LAK run on O interstitial in a metal–insulator–metal stack of amorphous HfO₂ with Pt(111) electrodes, 9.3 Å from the electrode's outer plane at interface 2, in the amorphous HfO2, 9.9×10¹³ per cm² (remark: one site in one model; the defect moves or rebonds away from this site; includes another atom's leaving its site; run without spin) finished: number of Bader electrons that the electrode gains from the defect = -0.92, Bader charge of the O atom = -1.38 e
DFT-PBEsol run on substitutional N at the O site in an amorphous Ta₂O₅ stack between TiN(001) electrodes, 2.1 Å from the electrode's outer plane at interface 1, at a site bonded to 2 Ta + 1 Ti, 8.6×10¹³ per cm² (remark: one site in one model) finished: number of Bader electrons that the electrode gains from the defect = -0.27, Bader charge of the N atom = -1.44 e
DFT-HSE06 run on interstitial F in a stack of amorphous HfO2 between W(110) electrodes with 6.2 more O per nm², 2.2 Å from the electrode's outer plane at interface 1, 8.8×10¹³ per cm² (remark: one site in one model) finished: number of Bader electrons that the electrode gains from the defect = -0.53, Bader charge of the F atom = -0.79 e
DFT-r2SCAN run on H interstitial in a metal–insulator–metal stack of amorphous ZrO₂ with Pt(111) electrodes, 2.2 Å from the electrode's outer plane at interface 1, 9.9×10¹³ per cm² (remark: one site in one model) finished: number of Bader electrons that the electrode gains from the defect = 0.40, length of the H atom's shortest bond, to O = 0.980 Å, Bader charge of the H atom = 0.58 e
DFT-HSE06 run on substitutional N at the O site in an amorphous HfO₂ stack between TaN(001) electrodes, 2.1 Å from the electrode's outer plane at interface 1, at a site bonded to 3 Hf + 1 Ta, 8.0×10¹³ per cm² (remark: one site in one model) finished: number of Bader electrons that the electrode gains from the defect = -0.38, Bader charge of the N atom = -1.77 e
DFT-PBEsol run on interstitial O in a stack of amorphous Al2O3 between Pt(111) electrodes, 1.5 Å from the electrode's outer plane at interface 2, 9.9×10¹³ per cm² (remark: one site in one model) finished: number of Bader electrons that the electrode gains from the defect = -0.98, Bader charge of the O atom = -1.11 e
DFT-HSE06 run on interstitial H in a stack of amorphous HfO2 and amorphous SiO2 between TiN(001) electrodes with 1.7 more O per nm², 2.3 Å from the electrode's outer plane at interface 2 (with the amorphous SiO2), 8.6×10¹³ per cm² (remark: one site in one model) finished: number of Bader electrons that the electrode gains from the defect = 0.46, Bader charge of the H atom = 0.66 e
DFT-r2SCAN run on Mo on Al's site in a stack of amorphous Al2O3 between Mo(110) electrodes with 6.2 more O per nm², 1.9 Å from the electrode's outer plane at interface 1, at a site bonded to 5 O, 8.9×10¹³ per cm² (remark: one site in one model; includes another atom's leaving its site) finished: number of Bader electrons that the electrode gains from the defect = -0.27, length of the Mo atom's shortest bond, to O = 2.03 Å, Bader charge of the Mo atom = 1.27 e
DFT-r2SCAN run on H_O substitutional defect in the TiN(001)/m-HfO₂(010)/TiN(001) heterostructure with 3.7 O/nm² in excess, 2.0 Å from the electrode's outer plane at interface 1, at a site bonded to 2 Hf + 1 Ti, 9.4×10¹³ per cm² (remark: one site in one model) finished: number of Bader electrons that the electrode gains from the defect = 0.54, length of the H atom's shortest bond, to Ti = 2.1 Å, Bader charge of the H atom = -0.66 e
DFT-r2SCAN run on an O vacancy in a stack of orthorhombic Hf0.5Zr0.5O2 between TiN(111) electrodes with 5.6 more O per nm², 6.3 Å from the electrode's outer plane at interface 1, in the orthorhombic Hf0.5Zr0.5O2, at a site bonded to 2 Hf + 2 Zr, 6.3×10¹³ per cm² (remark: one site in one model) finished: number of Bader electrons that the electrode gains from the defect = -0.74, shortest distance across the vacancy, Zr-Hf = 3.33 Å
DFT-PBEsol run on interstitial O in a stack of amorphous Al₂O₃ sandwiched between TaN(001) electrodes, 1.8 Å from the electrode's outer plane at interface 2, 8.0×10¹³ per cm² (remark: one site in one model) finished: number of Bader electrons that the electrode gains from the defect = -0.49, Bader charge of the O atom = -1.57 e
DFT-PBEsol run on W on Hf's site in a stack of orthorhombic Hf0.5Zr0.5O2 between W(001) electrodes, 1.7 Å from the electrode's outer plane at interface 1, at a site bonded to 6 O, 7.5×10¹³ per cm² (remark: one site in one model; the defect moves or rebonds away from this site; includes another atom's leaving its site) finished: number of Bader electrons that the electrode gains from the defect = -1.30, Bader charge of the W atom = 0.21 e
LAK run on V_O in an W(110)/a-SiO₂/W(110) stack with 1.8 extra O atoms per nm², 3.9 Å from the electrode's outer plane at interface 1, in the amorphous SiO2, at a site bonded to 2 Si, 8.8×10¹³ per cm² (remark: one site in one model) finished: number of Bader electrons that the electrode gains from the defect = 0.00
DFT-PBEsol run on an O vacancy in a stack of amorphous Al2O3 between W(110) electrodes, 1.4 Å from the electrode's outer plane at interface 1, at a site bonded to 1 Al + 3 W, 8.8×10¹³ per cm² (remark: one site in one model) finished: number of Bader electrons that the electrode gains from the defect = 0.90
LAK run on Cl substituting for O in a TiN(001)/monoclinic ZrO₂(010)/TiN(001) stack, 2.3 Å from the electrode's outer plane at interface 1, at a site bonded to 1 Ti + 2 Zr, 9.2×10¹³ per cm² (remark: one site in one model; includes another atom's leaving its site) finished: number of Bader electrons that the electrode gains from the defect = 0.39, Bader charge of the Cl atom = -0.75 e
LAK run on interstitial N in a stack of a-SiO₂ between Ru(0001) electrodes, O-enriched by 1.1 per nm², 1.0 Å from the electrode's outer plane at interface 1, 10.5×10¹³ per cm² (remark: one site in one model) finished: number of Bader electrons that the electrode gains from the defect = -0.96, Bader charge of the N atom = -0.98 e
LAK run on interstitial O in a stack of monoclinic HfO2(001) between Ti3AlC(001) electrodes, 1.9 Å from the electrode's outer plane at interface 1, 7.5×10¹³ per cm² (remark: one site in one model) finished: number of Bader electrons that the electrode gains from the defect = -0.87, Bader charge of the O atom = -1.53 e
DFT-PBEsol run on Mg at the position of one Al atom in amorphous Al₂O₃ between Ru(0001) electrodes, 2.4 Å from the electrode's outer plane at interface 1, at a site bonded to 3 O + 2 Ru, 10.5×10¹³ per cm² (remark: one site in one model) finished: number of Bader electrons that the electrode gains from the defect = -0.32, Bader charge of the Mg atom = 1.66 e
DFT-PBEsol run on C-substituted O site in an a-Al₂O₃ stack with TiN(001) electrodes on both sides and 5.2 more O per square nanometre, 2.0 Å from the electrode's outer plane at interface 1, at a site bonded to 2 Al + 1 Ti, 8.6×10¹³ per cm² (remark: one site in one model) finished: number of Bader electrons that the electrode gains from the defect = -0.21, Bader charge of the C atom = -1.64 e
DFT-HSE06 run on interstitial F in a stack of a-SiO₂ between Mo(110) electrodes, O-enriched by 1.8 per nm², 1.7 Å from the electrode's outer plane at interface 1, 8.9×10¹³ per cm² (remark: one site in one model) finished: number of Bader electrons that the electrode gains from the defect = -0.69, Bader charge of the F atom = -0.74 e
DFT-HSE06 run on Nb at the position of one Hf atom in amorphous HfO₂ between Ru(0001) electrodes, 2.5 Å from the electrode's outer plane at interface 1, at a site bonded to 5 O + 3 Ru, 10.5×10¹³ per cm² (remark: one site in one model; run without spin) finished: number of Bader electrons that the electrode gains from the defect = 0.02, Bader charge of the Nb atom = 2.35 e